Calculated properties

1. NiAlP in F-43m: MACE-MPA-0 (machine-learned potential) GH 26.00 GPa, aggregate Young's modulus Y (VRH) 73.25 GPa, C11 150.6 GPa, C12 125.5 GPa, C44 42.08 GPa, Poisson's ratio νH in the Hill approximation 0.409
2. ordered Si0.5Ge0.125Sn0.375 in P3m1, No. 156: PET-OMAD-S (machine-learned potential) GH 31.53 GPa, aggregate Young's modulus Y (VRH) 80.71 GPa, C11 104.7 GPa, C12 42.72 GPa, C13 33.72 GPa, C33 120.8 GPa
3. Ga3YLa2In3 in Amm2, No. 38: PET-OMAD-S (machine-learned potential) GH 26.04 GPa, aggregate Young's modulus Y (VRH) 68.39 GPa, highest Γ-point phonon frequency of the simulation cell 196.2 cm-1, enthalpy of mixing ΔH_mix from the P-62m end members InYGa and InLaGa 7.924 meV per atom, Poisson's ratio νH in the Hill approximation 0.313, polycrystalline longitudinal sound velocity 3.665 km s⁻¹
4. Nb2Co3Zn2 in R-3m: MACE-MPA-0 (machine-learned potential) GH 56.10 GPa, aggregate Young's modulus Y (VRH) 150.0 GPa, C11 290.8 GPa, C12 134.6 GPa, C13 90.78 GPa, C33 205.0 GPa
5. Cu4Au3AgPt6 in P1, No. 1: PET-OMAD-S (machine-learned potential) GH 43.08 GPa, aggregate Young's modulus Y (VRH) 120.4 GPa, highest Γ-point phonon frequency of the simulation cell 204.6 cm-1, enthalpy of mixing ΔH_mix from the C2/m end members Pt3Ag2Cu2 and Pt3Au2Cu2 -1.924 meV per atom, Poisson's ratio νH in the Hill approximation 0.397, polycrystalline longitudinal sound velocity 3.818 km s⁻¹
6. Os3CoV4 in Im-3m, No. 229: r2SCAN (remark: doubtful) GH 135.7 GPa, aggregate Young's modulus Y (VRH) 349.6 GPa, highest Γ-point phonon frequency of the simulation cell 299.0 cm-1, orbital moment m_orb of the most strongly magnetic element 0.050 μ_B, Poisson's ratio νH in the Hill approximation 0.288, polycrystalline longitudinal sound velocity 5.925 km s⁻¹
7. InAlSe2 in C2/c: PBEsol GH 13.33 GPa, aggregate Young's modulus Y (VRH) 33.16 GPa, Poisson's ratio νH in the Hill approximation 0.243, polycrystalline longitudinal sound velocity 2.812 km s⁻¹, S-wave velocity of the polycrystalline material 1.637 km s⁻¹, θD from elastic constants 184.9 K
8. Zn3Ir2Ca3 in Cmcm, No. 63: MACE-MPA-0 (machine-learned potential) GH 20.59 GPa, aggregate Young's modulus Y (VRH) 54.67 GPa, Poisson's ratio νH in the Hill approximation 0.327, polycrystalline longitudinal sound velocity 3.453 km s⁻¹, S-wave velocity of the polycrystalline material 1.750 km s⁻¹, θD from elastic constants 209.6 K
9. Cu2Au3 in I4/mmm, No. 139: MACE-MPA-0 (machine-learned potential) GH 28.79 GPa, aggregate Young's modulus Y (VRH) 80.50 GPa, C11 164.9 GPa, C12 108.4 GPa, C13 124.0 GPa, C33 142.5 GPa
10. AlGaAg2Y in P4/nmm, No. 129: PET-OMAD-S (machine-learned potential) GH 30.12 GPa, aggregate Young's modulus Y (VRH) 81.28 GPa, C11 105.5 GPa, C12 77.56 GPa, C13 80.11 GPa, C33 126.4 GPa
11. GaAlCa2O5 in P1, No. 1: MACE-MPA-0+D3(BJ) (machine-learned potential) GH 72.72 GPa, aggregate Young's modulus Y (VRH) 186.2 GPa, highest Γ-point phonon frequency of the simulation cell 791.6 cm-1, enthalpy of mixing ΔH_mix from the Ima2 end members Ca2Ga2O5 and Ca2Al2O5 1.609 meV per atom, Poisson's ratio νH in the Hill approximation 0.280, polycrystalline longitudinal sound velocity 7.708 km s⁻¹
12. SrMg2Rh in R3m: PET-MAD-S 1.6 (machine-learned potential) GH 17.15 GPa, aggregate Young's modulus Y (VRH) 44.92 GPa, C11 73.33 GPa, C12 39.67 GPa, C13 19.44 GPa, C33 58.58 GPa
13. HgCaO2 in P6_3/mmc, No. 194: MACE-MPA-0 (machine-learned potential) GH 15.71 GPa, aggregate Young's modulus Y (VRH) 43.59 GPa, C11 83.52 GPa, C12 32.07 GPa, C13 46.06 GPa, C33 236.2 GPa
14. Cu6Ni4RuCo in Cm, No. 8: PET-OMat-S (machine-learned potential) GH 69.39 GPa, aggregate Young's modulus Y (VRH) 182.8 GPa, highest Γ-point phonon frequency of the simulation cell 277.3 cm-1, enthalpy of mixing ΔH_mix from the Pm end members RuNi2Cu3 and CoNi2Cu3 6.098 meV per atom, Poisson's ratio νH in the Hill approximation 0.317, polycrystalline longitudinal sound velocity 5.278 km s⁻¹
15. Ag2SnGeSi2P6 in P1: PET-OMAD-S (machine-learned potential) GH 33.63 GPa, aggregate Young's modulus Y (VRH) 88.62 GPa, highest Γ-point phonon frequency of the simulation cell 491.6 cm-1, enthalpy of mixing ΔH_mix from the Cm end members AgGeSiP3 and AgSnSiP3 3.699 meV per atom, Poisson's ratio νH in the Hill approximation 0.317, polycrystalline longitudinal sound velocity 5.378 km s⁻¹
16. ZrHf3N in Pm-3m, No. 221: SevenNet-0 (machine-learned potential) GH 44.93 GPa, aggregate Young's modulus Y (VRH) 125.2 GPa, C11 293.2 GPa, C12 148.2 GPa, C44 32.28 GPa, Poisson's ratio νH in the Hill approximation 0.394
17. NbMoAs4 in P2/m: PET-OMat-S (machine-learned potential) GH 77.24 GPa, aggregate Young's modulus Y (VRH) 190.1 GPa, highest Γ-point phonon frequency of the simulation cell 267.1 cm-1, Poisson's ratio νH in the Hill approximation 0.231, polycrystalline longitudinal sound velocity 5.398 km s⁻¹, S-wave velocity of the polycrystalline material 3.195 km s⁻¹
18. Ru2Y4Mg3 in P2/m, No. 10: SevenNet-0 (machine-learned potential) GH 14.95 GPa, aggregate Young's modulus Y (VRH) 40.97 GPa, Poisson's ratio νH in the Hill approximation 0.370, polycrystalline longitudinal sound velocity 4.012 km s⁻¹, S-wave velocity of the polycrystalline material 1.820 km s⁻¹, θD from elastic constants 206.8 K
19. MgAl2SnO6 in R3: r2SCAN GH 120.1 GPa, aggregate Young's modulus Y (VRH) 301.6 GPa, C11 402.8 GPa, C12 151.2 GPa, C13 102.1 GPa, C33 343.9 GPa
20. In4P3As in I212121: GFN1-xTB (tight binding) GH 22.62 GPa, aggregate Young's modulus Y (VRH) 60.65 GPa, Poisson's ratio νH in the Hill approximation 0.341, Vickers hardness HV from an empirical formula 3.416 GPa
21. Cu2NiPt in I-4m2, No. 119: EAM (force field) GH 59.72 GPa, aggregate Young's modulus Y (VRH) 161.1 GPa, C11 212.8 GPa, C12 148.3 GPa, C13 161.2 GPa, C33 236.6 GPa
22. VRb2F2Cl4 in C2/m, No. 12: PBEsol GH 6.20 GPa, aggregate Young's modulus Y (VRH) 15.76 GPa, highest spin moment of any atom 0.762 μ_B, Poisson's ratio νH in the Hill approximation 0.271, polycrystalline longitudinal sound velocity 2.585 km s⁻¹, S-wave velocity of the polycrystalline material 1.449 km s⁻¹
23. Ni3CoTa4Ti8 in I4/mmm, No. 139: MACE-MPA-0 (machine-learned potential) GH 35.87 GPa, aggregate Young's modulus Y (VRH) 99.87 GPa, highest Γ-point phonon frequency of the simulation cell 243.0 cm-1, enthalpy of mixing ΔH_mix from the P4/mmm end members Ti2TaNi and Ti2TaCo 1.333 meV per atom, Poisson's ratio νH in the Hill approximation 0.392, polycrystalline longitudinal sound velocity 4.742 km s⁻¹
24. Cs2GeCl5I in I4mm, No. 107: PET-OMat-S (machine-learned potential) GH 4.44 GPa, aggregate Young's modulus Y (VRH) 11.29 GPa, C11 16.49 GPa, C12 4.48 GPa, C13 5.60 GPa, C33 10.71 GPa